compound  symmetry  case  functional  remark  result
aqueous [In(C6H4N3)(H2O)6]²⁺  -  pentagonal bipyramidal, singlet, ligand bound by 1 ring N; ligand, in any protonation state: benzotriazole  ωB97M-V/SMD//B3LYP-D4 with no outer waters  -  IAO partial charge of In 1.62 e; intrinsic atomic orbital charge on the benzotriazole ligand -0.57 e; IAO charge per coordinated H2O (avg.) 0.16 e; IAO charge on the most positive H 0.447 e
GaN(10-10), with one NH2 on each top Ga and one H on each top N  -  band of the scissor of NH2 bonded to Ga (6 modes per cell), 1.0 nm² cell  PBEsol  -  mean harmonic wavenumber weighted by IR intensity 1489 1/cm
AlH3(N(CH3)3) adsorbed on Al-terminated RuAl(100) precovered with 16.7 O per nm²  -  simulation cell of 1.07 nm² in the surface plane  rev-vdW-DF2  the surface itself rearranges; the layer rearranges into a lower form than its reference; an adsorbed state may be short-lived; it may split as it lands; the layer has a lower arrangement that the search missed  net atoms-in-molecules (AIM) charge of the adsorbate 0.04 e; adsorbate-induced work function change 0.62 eV; highest unscaled harmonic adsorbate frequency ω_max 3060 1/cm
TiSi₂ (titanium disilicide)  Fddd  C54 structure, axes b < a < c, in compression along [001], other stresses relaxed  r2SCAN  -  [100] lateral strain at a longitudinal compressive strain of 0.8% 0.0 %; [100] lateral strain at a longitudinal compressive strain of 2% 0.1 %; [100] lateral strain at a longitudinal compressive strain of 4% 0.2 %; [100] lateral strain at a longitudinal compressive strain of 6% 0.4 %; [100] lateral strain at a longitudinal compressive strain of 8% 0.7 %; [100] lateral strain at a longitudinal compressive strain of 10% 1.1 %
CuAl  C2/m  cobalt-for-aluminum substitution (Co(Al)), Al 4i site having Cu as its 1NN at 2.50 Å, cell setting with β = 125°  r2SCAN  not checked against measurements  relative formation energy of Co (most stable site = 0) under extreme Cu-rich conditions, at which a native defect forms at no energy cost 1.58 eV; relative formation energy of Co (most stable site = 0) under extreme Al-rich conditions, at which a native defect forms at no energy cost 2.49 eV; defect formation energy relative to the lowest-energy Co site, with chemical potentials halfway between their extremes 2.04 eV
a shorted capacitor of wurtzite GaN (0001) between RhAl(110) electrodes  -  8 cation planes thick, CsCl-type RhAl strained to fit the film, abrupt single-domain model, planes counted from the interface that the polarization points away from  r2SCAN+rVV10  not checked against measurements; the electrode is strained by up to 7.4%  cation–anion polar displacement along the film normal in cation plane 1 0.66 angstrom; cation–anion polar displacement along the film normal in cation plane 2 0.64 angstrom; cation–anion polar displacement along the film normal in cation plane 3 0.65 angstrom; cation–anion polar displacement along the film normal in cation plane 4 0.65 angstrom; cation–anion polar displacement along the film normal in cation plane 5 0.65 angstrom; cation–anion polar displacement along the film normal in cation plane 6 0.65 angstrom
CH₃NC(CH₃)NC on Al/Rh-terminated RhAl(110)  -  -  r2SCAN+rVV10//rev-vdW-DF2  the same calculation in rev-vdW-DF2 missed its lab check  formation energy referenced to gas-phase CH₄, NH₃ and H₂ 5.33 eV
an adlayer of Al(CH3) on Co(0001)  -  0.85 nm² cell  rev-vdW-DF2  not checked against measurements  integral formation energy per adsorbate at 1.2 nm⁻², Al(s)/CH₄(g)/H₂(g) references -0.65 eV; integral formation energy per adsorbate at 3.5 nm⁻², Al(s)/CH₄(g)/H₂(g) references -0.72 eV; integral formation energy per adsorbate at 4.7 nm⁻², Al(s)/CH₄(g)/H₂(g) references -0.74 eV; integral formation energy per adsorbate at 5.9 nm⁻², Al(s)/CH₄(g)/H₂(g) references -0.74 eV; integral formation energy per adsorbate at 7.1 nm⁻², Al(s)/CH₄(g)/H₂(g) references -0.75 eV; integral formation energy per adsorbate at 8.2 nm⁻², Al(s)/CH₄(g)/H₂(g) references -0.69 eV
SiO₂ in the amorphous state  -  reaction Si-O + CH3OH → Si-OCH3 + H-O of one molecule with one Si-O bond, one representative site, d(Si–O) = 1.62 Å, ∠Si–O–Si = 142°, attacked Si bound to 4 O, leaving O to 2 Si  transition-state theory on r2SCAN+rVV10  not checked against measurements; a learned potential made the glass; may be several orders of magnitude too high; no tunnelling or back reaction  log₁₀ k (k in s⁻¹, from the reactant complex, 25 °C) -17.7; log10 per-bond rate (s⁻¹, equilibrated with 1 bar of gas, 25 °C) -17.8
gas-phase dissociative electron attachment e⁻ + C2F5CH2OH → CF3CF2CH2⁻ (much stretched) + OH  -  parent molecule: 2,2,3,3,3-pentafluoro-1-propanol  B2GP-PLYP-D3(BJ)//ωB97X-D3(BJ)  not checked against measurements  thermodynamic threshold energy at 0 K 2.15 eV
GaAs (F-43m) with Be on 3.12% of the Ga sites (6.9×10²⁰ cm⁻³)  -  periodic array of neutral dopants, at the undoped r2SCAN lattice, site symmetry -43m  r2SCAN  not checked against measurements  mean radius R1 of the first coordination shell of Be 2.299 angstrom; distance of Be from the ideal lattice position 0.00 angstrom; ⟨dNN⟩ of the replaced atom in the pure host 2.454 angstrom
one H substituting for O in amorphous In-Ga-Zn oxide (In:Ga:Zn = 1:1:2)  -  mean over 5 sites with 1 In + 1 Ga + 2 Zn around the site  HSE06  a learned potential made the glass; not checked against measurements  lowest barrier for a single H hop between metal atoms, charge state +1 1.88 eV
α-aluminium oxide  R3̄c  hafnium-for-aluminum substitution (Hf(Al)), charge state +1, free-carrier scattering neglected, defect concentration 1 × 10²⁰ cm⁻³, directionally averaged  r2SCAN + T-matrix and Boltzmann transport  this method missed its lab check on dopants that give free carriers; may not be converged in the phonon mesh  phonon thermal conductivity at room temperature with the defect's mass mismatch but unchanged force constants 28.0 W/mK
the gas-phase dissociative electron attachment e⁻ + CH2FCHF → C2H3F + F⁻  -  parent molecule: 1,2-difluoroethyl radical  B2GP-PLYP-D3(BJ)//ωB97X-D3(BJ)  not checked against measurements  thermodynamic threshold energy at 0 K -1.42 eV
fluorine incorporated in place of oxygen in a low-density amorphous InGaZnO₄ network (mass density 5.24 g/cm³)  -  O site originally coordinated by Ga (1.87 Å) and two In (2.11, 2.15 Å), EF at the CBM, referenced to ½F₂ and ½O₂  r2SCAN  a learned potential made the glass; not checked against measurements; one site in one model  defect formation energy E^f[X^q] for q = +1 -0.74 eV
gaseous SiH2(NHtBu)2  -  name: bis(tert-butylamino)silane (BTBAS)  ωB97M-V//ωB97X-D3(BJ)  -  N 2p component of the MO emptied upon vertical ionization 76 %; C 2p component of the MO emptied upon vertical ionization 12 %; H 1s component of the MO emptied upon vertical ionization 6 %; hole-orbital RMS radius (vertical ionisation) 2.1 angstrom
Ir (iridium)  Fm3̄m  freestanding 3.11-nm-thick (111)-oriented thin film, 14-atomic-layer slab, ordered H adsorption on the top side at a coverage of 7.8 × 10¹⁴ atoms/cm², conduction along [101̄] at 300 K  RPBE on rescaled r2SCAN geometries  not checked against measurements  G_ball/W (ΔEF = -0.2 eV) 58.3 G₀/nm; G_ball/W (ΔEF = -0.1 eV) 58.1 G₀/nm; G_ball/W (ΔEF = +0.1 eV) 59.3 G₀/nm; G_ball/W (ΔEF = +0.2 eV) 58.0 G₀/nm
gaseous MoI3  -  name: molybdenum triiodide  ωB97M-V//ωB97X-D3(BJ)  -  Mo 4d component of the MO emptied upon vertical ionization 60 %; I 5p component of the MO emptied upon vertical ionization 39 %; hole-orbital RMS radius (vertical ionisation) 1.9 angstrom
ring-closed CH(SiH₂)CHCHCHCH adsorbed on the silicon-terminated (111) face of CoSi₂  -  -  rev-vdW-DF2  -  nearest surface Co distance from adsorbate Si 2.31 angstrom; shortest Si_ads–Si_surf distance 2.70 angstrom; nearest surface Co distance from adsorbate C 2.16 angstrom; nearest surface Si distance from adsorbate C 2.25 angstrom; r_max(Si–H), adsorbate-internal bonds 1.51 angstrom; d_Si–C of the adsorbed species 1.98 angstrom
pristine Ru(0001)  -  surface Ru atom (bonded to 9 Ru, and to Cl and Al of the adsorbate; level with the adsorbate-free surface's top heavy atom) beside reacted AlMeCl2 (split into CH3AlCl (on Ru) and Cl (on Ru)), adsorbed at a surface density of 0.99 × 10¹⁴ per cm²  RPBE ΔSCF on r2SCAN+rVV10 geometries  its lab check passed, but had no case like this; other products may be lower  Ru 3d5/2 core-level binding energy (CLBE, Fermi-level reference, aligned to one measured peak) 279.81 eV; ΔBE(Ru 3d5/2) vs. the substrate peak -0.19 eV
β-Si3N4  P63/m  Al on Si's site next to Si on N's site, charge +2, on the N site with 3 Si at 1.73 Å  r2SCAN  such values missed their lab check; the frozen core may make Si's shifts 10 to 20% too large  Si 2p binding energy shift relative to defect-free bulk in the initial-state approximation (single atom 1.4 Å from the defect centre) 0.89 eV; Si 2p binding energy shift relative to defect-free bulk in the initial-state approximation (single atom 2.7 Å from the defect centre) 1.61 eV; Si 2p binding energy shift relative to defect-free bulk in the initial-state approximation (single atom 2.9 Å from the defect centre) 1.69 eV; initial-state ΔEB(Si 2p), defective minus perfect crystal, for a single atom 3.1 Å from the defect centre (lower signed value of 2 site types there) 0.58 eV; initial-state chemical shift of the silicon 2p binding energy, referenced to the perfect lattice, for the atom with the higher value of 2 distinct kinds lying 3.1 Å from the centre of the defect 0.68 eV; initial-state ΔEB(Si 2p), defective minus perfect crystal, for a single atom 3.2 Å from the defect centre (lower signed value of 2 site types there) 0.42 eV
the reaction MoO(EtCp)* → Mo(EtCp)* + O* on Mo(110)  -  -  harmonic transition-state theory on rev-vdW-DF2  this method missed its lab check on barriers  base-10 logarithm of the forward reaction rate constant in s⁻¹ at 200 °C 3.9; base-10 logarithm of the forward reaction rate constant in s⁻¹ at 300 °C 5.6; base-10 logarithm of the forward reaction rate constant in s⁻¹ at 400 °C 6.7; common logarithm of the rate constant of the back reaction in s⁻¹ per site, at 300 °C and unit coverages 5.3
gas-phase ion-pair dissociation e⁻ + SnH(OH)₃ → Sn(OH)₃⁺ + H⁻ + e⁻  -  -  CCSD(T)//ωB97X-D3(BJ)  not checked against measurements  thermodynamic threshold energy at 0 K 10.40 eV
MgCl₂ (101̄4) surface  -  reaction Mg(CF3COO)* + Cl* + CF3COOH(g) → Mg(CF3COO)2* + HCl(g) at a top Mg atom (originally bonded to 5 Cl), lateral cell area of 1.56 nm²  rev-vdW-DF2//r2SCAN+rVV10  not checked against measurements  ligand uptake energy (negative = exothermic) -0.11 eV